Computed values

r2SCAN gives YPtAl intermetallic (P6̄2m) a solar absorptance of a flat surface of 43 %, a −ε′/ε″ (450 nm) of 0.00, a reflectance at 450 nm of 44 % and a reflectivity difference ΔR between polarisations at λ = 450 nm of 5 points.

r2SCAN predicts that SrPd₂Cd₂ intermetallic (I4/mmm) has a solar absorptance of a flat surface of 33 %, a −ε′/ε″ (633 nm) of 0.80, a reflectance at 633 nm of 65 %, a visible light transmittance of a film 10 nm thick of 38 %, a reflectivity difference ΔR between polarisations at λ = 633 nm of 4 points and an intermediate-to-maximum principal plasma frequency ratio of 1.

r2SCAN predicts that MgPdZnGe (F-43m) has a solar absorptance of a flat surface of 35 %, a −ε′/ε″ (800 nm) of 0.00, a reflectance at 800 nm of 59 %, a visible light transmittance of a film 10 nm thick of 12 % and a reflectivity difference ΔR between polarisations at λ = 800 nm of 0 points.

r2SCAN predicts that BaMg₃In intermetallic (I4mm) has a solar absorptance of a flat surface of 39 %, a −ε′/ε″ (250 nm) of 1.24, a reflectance at 250 nm of 58 %, a visible light transmittance of a film 10 nm thick of 30 %, a reflectivity difference ΔR between polarisations at λ = 250 nm of 12 points and an intermediate-to-maximum principal plasma frequency ratio of 0.80.

r2SCAN+rVV10 predicts that Ba₇In₂N₂Sb (Cmmm) has a solar absorptance of a flat surface of 60 %, a −ε′/ε″ (633 nm) of 0.00, a reflectance at 633 nm of 41 %, a visible light transmittance of a film 10 nm thick of 32 % and a reflectivity difference ΔR between polarisations at λ = 633 nm of 14 points.

r2SCAN predicts that CaIn₂Sn₂ intermetallic (Cmmm) has a solar absorptance of a flat surface of 17 %, a −ε′/ε″ (300 nm) of 1.50, a reflectance at 300 nm of 70 % and a visible light transmittance of a film 10 nm thick of 17 %.

r2SCAN gives LiSrIn₄ intermetallic (Cmcm) a solar absorptance of a flat surface of 25 %, a −ε′/ε″ (300 nm) of 1.25, a reflectance at 300 nm of 65 % and a visible light transmittance of a film 10 nm thick of 23 %.

r2SCAN predicts that BaIn₆ intermetallic (Cmmm) has a solar absorptance of a flat surface of 25 %, a −ε′/ε″ (633 nm) of 0.95, a reflectance at 633 nm of 76 %, a visible light transmittance of a film 10 nm thick of 20 % and a reflectivity difference ΔR between polarisations at λ = 633 nm of 11 points.